Within PBEsol, the (101) surface of Rh5Zn4Si (P4/mmm) (5.8 Å film) is found to have a work function of 4.45 eV.
Within PET-OMAD-S (machine-learned potential), AgCa₂N (Cmcm) is found to have a volume of 19.6 Å³ per atom.
A (112̄0)-oriented surface of InAu₂Y (P6₃/mmc) (9.4 Å thick) was studied in SOGGA, where its work function equals 4.06 eV.
A neutral C monovacancy (site 1 of 7) in Ta₄Hf₃C₇ (P1) (supercell of 42 atoms) was studied in PBEsol (remark: doubtful: it relaxed to a cell whose proportions differ from the given one's by over 8%), where its density of states within about 0.4 eV of the Fermi level equals 0.245 states/eV per atom.
A (001)-oriented surface of ZnSi₂O₅ (Cmcm) (9.7 Å thick) was studied in r²SCAN, where its mean distance to the nearest neighbour equals 1.680 Å, its distance between the film's outermost nuclei equals 9.049 Å and its shortest distance between two atoms equals 1.566 Å.
Ca substituting for Mg in MgHgO2 (R-3m) (1 in 13) was studied in DD-r²SCANH, where its calculated widest gap near the Fermi level equals 4.247 eV and its calculated gap between filled and empty levels equals 4.247 eV.
Within LDA, a (100)-oriented slab of RhAs (ca. 11 Å thick, outermost arsenic exchanged for antimony) is found to have a density of states within about 0.2 eV of the Fermi level of 0.653 states/eV per atom.
Within HSE06, a (110)-oriented surface of PtW₄Ta₅ (P4/mmm) (6.9 Å thick) (remark: doubtful: it includes the strain energy of another functional's geometry) is found to have a surface energy of 3.06 J/m².
LiNbO3-type ZnGeO₃ was studied in DD-PBE0, where its calculated widest gap near the Fermi level equals 4.228 eV and its calculated gap between filled and empty levels equals 4.228 eV.
A (100)-oriented surface of Rb₂Si₂Se₅ (C2/c) (7.9 Å thick) was studied in PBEsol, where its surface energy equals 0.10 J/m².
MnNiSn (P63/mmc) was studied in r²SCAN, where its net magnetic moment equals 1.31 μB per atom.
Cu substituting for Ti (site 2 of 2) in gamma-Ti3O5 (C2/c) (1 in 12) was studied in r²SCAN, where its substitution energy equals 3.56 eV.